DFT results

compound; space group; system; experimental value; theory; remark; result
SmPd4Ag5; P4/mmm; -; -; r2SCAN meta-GGA; 4f moments left out; net spin moment 0.00 Bohr magnetons per atom
BaSrPH; P21/c; -; -; DD-RSH-CAM with spin-orbit coupling; -; calculated bandgap difference (lowest direct − fundamental, DD-RSH-CAM) 0.28 eV
chalcopyrite ZnGeAs2; -; start: r²SCAN, carriers: holes; hole mass 0.4 m_e (chalcopyrite); G0W0 from r2SCAN, with spin-orbit coupling where it matters, averaged at 300 K, over all directions; -; average effective mass of holes in one-shot GW 0.33 m_0
HfGeO4; I4_1/amd; temperature: 300; -; Boltzmann equation in PET-MAD, on a structure that the potential relaxed and DFT didn't; -; "coherence (tunnelling) conductivity normalised to total κL at 300 K (BTE, MLIP force constants) 2.29 %; MLIP-BTE ratio of four-phonon to total scattering for heat-conducting modes at T = 300 K 3.9 %; κ-weighted median phonon MFP (MLIP, BTE, 300 K) 52.6 nm; BTE-calculated a-axis lattice thermal conductivity κL at T = 300 K using a machine learning potential (MLP) 12.61 W/(m K); lattice thermal conductivity along the b axis at 300 K from the Boltzmann transport equation with a machine-learning potential 12.61 W/(m K); c-axis lattice thermal conductivity at 300 K from the Boltzmann transport equation with a machine-learned potential 16.42 W/(m K)"
MgPtSn; F-43m; -; -; DFT (PBEsol); -; K0 102 GPa
Lu5YN4; P-3m1; -; -; r2SCAN meta-GGA; -; K0 113 GPa
V3MoN4; Fmm2; -; -; r2SCAN meta-GGA; -; net spin moment 0.00 Bohr magnetons per atom
half-Heusler HfPtGe; -; -; -; Meep, on r2SCAN with the gap of HSE06; -; "wire-grid polarisation extinction ratio for 365 nm light 52.3 dB; transmission of the wire grid at 365 nm 51 %"
cubic HfO2; Fm-3m; -; HfO2 (phase not stated): formation enthalpy -1113.7 kJ/mol; r2SCAN meta-GGA; -; ΔEf -3.72 eV atom⁻¹
FeTaTe3; P2_1/m; -; -; r2SCAN+rVV10; -; ΔEf -0.31 eV atom⁻¹
La3Rh9SiB5; P-62m; -; -; r2SCAN meta-GGA; -; "ρ_calc 9.26 g/cm3; E_coh 6.11 eV atom⁻¹; Fermi-level density of states 0.374 per eV per atom"
Ta3GaAl; Cmmm; -; -; r2SCAN+rVV10; -; ΔEf -0.32 eV atom⁻¹
Zr3Al2SiN; Fd-3m; -; -; r2SCAN meta-GGA; -; net spin moment 0.00 Bohr magnetons per atom
cubic BAs; F-43m; temperature: 300; thermal conductivity 1300 W/(m K) (zincblende, single crystal, 298 K); Boltzmann equation in r2SCAN+rVV10; -; "average lattice thermal conductivity at 300 K from the Boltzmann transport equation with r2SCAN 1426.45 W/(m K); r2SCAN BTE phonon thermal conductivity κph in the direction of poorest heat conduction at 300 K 1426.45 W/(m K); max/min LTC anisotropy at 300 K (DFT-r2SCAN + BTE) 1.00; average frequency-normalised phonon broadening at 300 K from r2SCAN including dispersion interactions 0.0 %; relative coherence contribution to the lattice thermal conductivity at 300 K (BTE, r2SCAN) 0.04 %"
TlBa2TaO6; Fm-3m; -; -; G0W0 with spin-orbit coupling; -; calculated energy band gap 4.36 eV
LaIr4Sn2GeSb9; P1; temperature: 300, bands: hse06, carriers: electrons, doping: 19; -; r2SCAN's bands fitted to HSE06's (with spin-orbit coupling); -; E_CBM − E_VBM of the bands used (HSE06+SOC) 0.50 eV